First-principles data

compound	space group	case	method	remark	result
SiH2Cl2* → SiHCl2* + H* on Si-terminated TaSi2(10-12) with 11.8 Si/nm² preadsorbed	-	1.53 nm² cell	RPBE//rev-vdW-DF2	-	reverse activation barrier from the separately adsorbed products 2.08 eV; energy of the transition state relative to the gas-phase reactant 1.14 eV
hydroxylated hexagonal La2O3(0001) (10.0 OH/nm²)	-	surface O atom (bonded to H and 2 La, and to Zr of the adsorbate; donating an H bond to O; level with the adsorbate-free surface's top heavy atom; one of 2 alike) beside the adsorbed product of the step O-H* + ZrCl4 → O-ZrCl3* + HCl, coverage 0.83 per nm²	r2SCAN+rVV10	one of several forms of this termination; the surface is metastable, as it has a lower form; the product may have lower forms	bond length O-H 0.97 Å; shortest bond length O-La 2.53 Å; longest bond length O-La 2.92 Å; bond length O-Zr (to the adsorbate) 2.14 Å; hydrogen-bond length from H to its acceptor (donated to O) 2.11 Å
GaN in the flat-layer P6_3/mmc-type hexagonal structure (planarity imposed), with Sr on 12.5% and Ge on 12.5% of cation sites	-	stress-free, one quasi-random Ga36Sr6Ge6N48 cell	HSE06 on r2SCAN+rVV10 geometries	this method missed its lab check	calculated band gap (counting any defect levels) 1.9 eV
reaction SiCH3* → CH3* + Si* on Mo/Si-terminated tetragonal MoSi2(110)	-	-	optB88-vdW//rev-vdW-DF2	not checked against measurements	reaction energy (each species adsorbed separately) 0.42 eV
freestanding (201)-oriented antipolar Pbca HfO2 thin film with a thickness of 8 cation layers	-	indexed on a 10.0 × 5.2 × 5.0 Å cell, with 6 H2O taken up on each face per 74 Å² cell	one-shot HSE06 on r2SCAN+rVV10 orbitals and geometries	the same calculation in r2SCAN+rVV10 missed its lab check	surface energy (mean of both faces, relative to the crystal and free H2O at 0 K) 0.0 J/m²; energy change from the bare film (per H2O taken up, negative if favorable) -1.265 eV
amorphous HfO2 layer between (001)-oriented Ti3AlC electrodes	-	O atom (bonded to 4 Hf at 2.09 to 2.49 Å; 3.9 Å from the defect's centre; 4.2 Å into the amorphous HfO2 from the electrode's outer plane) at interstitial O (1.2 Å outside the electrode's outer plane) in a stack	LAK ΔSCF on r2SCAN geometries	atoms' shifts narrowly missed their lab check; one small model of the interface; includes a wider rearrangement of the stack; the stack's own moments are left out	core-level O 1s binding-energy shift (relative to the same atom without the defect) 0.48 eV
W4 supported on trimethylsilylated α-cristobalite SiO2(101) with OSiMe3 and OH surface densities of 2.4 and 2.4 nm⁻², respectively	-	lowest form found, unreacted with the surface	r2SCAN+rVV10	this method missed its lab check; may include a change of the surface itself; an atom lies within the surface; rests on an intact structure that is metastable against reacting with the surface	binding energy per atom against isolated adatoms (positive if bound) 3.37 eV; energy to detach one atom as an isolated adatom 5.04 eV; energy per atom relative to the bulk metal 4.45 eV; binding energy per atom against free atoms (positive if bound) 3.90 eV; energy to split into adsorbed clusters of 2 and 2 atoms 5.32 eV
2 F added to a regular As-As bond near the interface of Al2O3 on the As-terminated (001) face of In0.5Ga0.5As	-	1.2 Å into the In0.5Ga0.5As from interface 1, the upper As-terminated (001) face of In0.5Ga0.5As against Al2O3	r2SCAN	one site in one model; one charge is only metastable; the passivant doesn't stay bonded at the defect; the defect moves or rebonds away from this site; includes a wider rearrangement of the stack; the same calculation in HSE06 missed its lab check	transition level above valence band of In0.5Ga0.5As (+2/0) -0.33 eV; transition level above valence band of In0.5Ga0.5As (+1/0) -0.94 eV; transition level above valence band of In0.5Ga0.5As (0/-1) 0.68 eV; transition level above valence band of In0.5Ga0.5As (0/-2) 0.43 eV
wurtzite aluminum nitride	No. 186	Al-site Sc paired with N-site O (Sc(Al)–O(N)), charge 0, spin 1/2, about C1 symmetry, nucleus: N with 4 Al at 1.87 to 1.90 Å, 3.57 Å from the atom with the most spin	r2SCAN on HSE06 geometries	-	net spin on the atom (in its Voronoi cell) 0.061 electrons
4H-silicon carbide	No. 186	Si-site Au (Au(Si)), 4H polytype, charge 0, spin 3/2, on the hexagonal site of Si, about C3v symmetry, nucleus: C with 3 Si at 1.85 Å and 1 Au at 2.13 Å, 2.13 Å from the atom with the most spin	HSE06	-	principal ¹³C hyperfine value (smallest in size) 3.88 MHz; principal ¹³C hyperfine value (middle in size) 3.88 MHz; principal ¹³C hyperfine value (largest in size) 35.8 MHz; core-polarization part of the isotropic ¹³C hyperfine coupling -13.8 MHz
amorphous Ga2O3	-	Ga atom (neighbours O at 1.79, 1.86, 1.90 and 1.91 Å; nearest metal Ga at 3.10 Å; 6.5 Å from the defect) at an O vacancy holding one H (charge 0; as H on metal; the missing O was bonded to 3 Ga; nearest metals Ga at 1.5 Å, Ga at 2.0 Å, Ga at 3.0 Å, Ga at 3.2 Å and Ga at 3.3 Å)	HSE06 on r2SCAN geometries	not checked against measurements; a learned potential made the glass; this method's Ga and In couplings were 30 to 70% too small in two measured radicals; the isotropic part lacks core polarization; this form is never the stable one in HSE06	isotropic ⁶⁹Ga hyperfine coupling 172 MHz; principal ⁶⁹Ga hyperfine value (smallest in size) 165 MHz; principal ⁶⁹Ga hyperfine value (middle in size) 166 MHz; principal ⁶⁹Ga hyperfine value (largest in size) 185 MHz
shorted metal-ferroelectric-metal structure of Pca2_1 ZrO2(001) with Ti-terminated TiN(111) as top and bottom electrodes	-	8 cation planes thick, rock-salt TiN strained to fit the film, abrupt single-domain model, polarization counted from cubic fluorite, with 1/2 O added and 1/2 H added for each outermost cation at its top interface, polarized away from the top interface	TASK on r2SCAN+rVV10 geometries	the same calculation in HSE06 missed its lab check; a band edge is near the Fermi level in r2SCAN+rVV10, so carriers may spill into the film; electrons in the film probably pin an interface's barrier	electron barrier (interface that the polarization points away from) 0.96 eV; electron barrier (interface that the polarization points toward) 0.13 eV; hole barrier (interface that the polarization points away from) 4.17 eV; hole barrier (interface that the polarization points toward) 5.00 eV
reaction Co(CH3CH(CH3)NCHCNCH(CH3)CH3)* → Co* + CH3CH(CH3)NCHCNCH(CH3)CH3* on Co/Si-terminated CoSi(100) precovered with 12.8 Si per nm²	-	1.56 nm² cell	harmonic transition-state theory on optB88-vdW//rev-vdW-DF2	the same calculation in rev-vdW-DF2 missed its lab check on clean surfaces' barriers; the surface itself rearranges; the layer rearranges into a higher form than its reference, and a lower one may exist; the path may rise further; only an estimate, as no saddle converged	log10 of the backward rate constant in s⁻¹ (300 °C, per site at unit coverages) 1.2
(10-10)-oriented β-phase Si3N4 with 3 Br in place of each of 3.0 N atoms per nm² of its originally bare surface	-	reaction N(surface) + 3/2 Br2(g) → 3 Br(surface) + 1/2 N2(g), 1.32 nm² cell	HSE06//r2SCAN+rVV10	not checked against measurements; a rebuilt layer, which a real surface needn't reach; this coverage is unstable against its neighbours, or a lower structure was missed	mean reaction energy (from zero up to this coverage) -4.20 eV
cubic calcium fluoride	-	In diffusing interstitially, path: the lowest for long-range travel, charge +1	HSE06	depends on the cell's size; not checked against measurements	migration barrier 1.71 eV
B absorbed interstitially just beneath the TiSi(210) surface with Si/Ti termination	-	axes b < c < a, 1.0 B atoms/nm², most stable site up to 2.15 Å deep	RPBE on rescaled rev-vdW-DF2 geometries	the same calculation in rev-vdW-DF2 missed its lab check on pure metals; run without spin, though it may be magnetic; a host atom moved far off its site	absorption energy (B taken from gaseous BH3 minus 3/2 H2, negative if exothermic) -0.75 eV; energy relative to B on the surface -1.47 eV
regular O atom near the interface of SiO2 on the polar faces of 4H-SiC	-	2.5 Å into the amorphous SiO2 from interface 2, the C face, (000-1), of 4H-SiC against SiO2, total charge +1, reaction: H in a bond of the channel → H on the interface's O	r2SCAN + harmonic transition-state theory	one path at one site in one model; the bonds that change differ from those named; may include a change elsewhere in the stack; only H's modes are counted; no tunnelling; not checked against measurements	kinetic isotope effect on the forward rate, hydrogen over deuterium (at 125 °C) 3.1; kinetic isotope effect on the forward rate, hydrogen over deuterium (at 400 °C) 2.1; kinetic isotope effect on the reverse rate, hydrogen over deuterium (at 125 °C) 3.2; kinetic isotope effect on the reverse rate, hydrogen over deuterium (at 400 °C) 2.1
bare Al(111)	-	ordered monolayer of the thiol C12H23F3S (R-SH → RS* + ½ H2, R = 12,12,12-trifluorododecyl), 4.84 molecules per nm², 1 per cell	rev-vdW-DF2	-	number of gauche bonds in the tails 0 per cell; mean number of bonds to the surface 2 per molecule; mean bond length from the molecule's S to the surface's Al 2.45 Å
reactant complex of the gas-phase reaction MoOCl4 + Si(OH)3(Si(OH)3) → MoO(Si(OH)3)Cl3 + SiCl(OH)3	-	singlet; second reactant: a molecular model of an oxygen vacancy, which is an Si-Si bond; surface modeled: silica	ωB97X-D3(BJ)	-	Mo-Cl distance (bond that the reaction breaks) 2.31 Å; Mo-Cl Mayer bond order (bond that the reaction breaks) 1.02; Si-Si distance (bond that the reaction breaks) 2.32 Å; Si-Si Mayer bond order (bond that the reaction breaks) 0.88; Mo-Si distance (bond that the reaction forms) 3.73 Å; Mo-Si Mayer bond order (bond that the reaction forms) 0.00
loss of one H atom from adsorbed HCOOH to the Mo(321) surface, leaving HCOO* and H*, at a (CH3)3CN precoverage of 3.0 per nm²	-	1.67 nm² cell	RPBE//rev-vdW-DF2	the layer rearranges into a lower form than its reference; the layer has a lower arrangement that the search missed; counts from the reactant's rearranged layer; the search may have missed a lower arrangement of the layer	activation barrier from the adsorbed reactant 0.82 eV
HfO2:La (Pca2₁, 6.25% cation-site substitution, 1.56% of O sites vacant for charge balance)	-	(111) film at -1% biaxial strain, one quasi-random Hf30La2O63 cell, uniform polarization reversal with oxygen crossing the cation planes, through Pbcm	LDA	the same calculation in r2SCAN+rVV10 missed its lab check; real films switch at far lower fields	intrinsic coercive field from the path's steepest slope (forward) 18.1 MV/cm; intrinsic coercive field from the path's steepest slope (backward) 17.5 MV/cm
COOH(a) → COH(a) + O(a) on the Rh(100) facet	-	-	r2SCAN+rVV10//rev-vdW-DF2	the same calculation in rev-vdW-DF2 missed its lab check	activation barrier from the adsorbed reactant 1.13 eV
zinc-blende SiGe	-	Si-site S (S(Si)), an ordered alloy, charge 0, Td symmetry	PBEsol at r2SCAN's lattice	the cell may be too small; may depend on the cell's size and k-points	mean distance from S to 4 Ge neighbours (for the defect's S) 2.515 Å
fluorine interstitial (F_i) in low-density amorphous InGaZnO4, density 5.24 g/cc	-	at a site where it rests at charge -1 as a fluoride ion, with F bonded to Zn at 1.96 Å, Zn at 2.01 Å, Fermi level at the conduction band minimum, against ½F2	HISS	a learned potential made the glass; not checked against measurements; one site in one model	formation energy (charge -1) -4.04 eV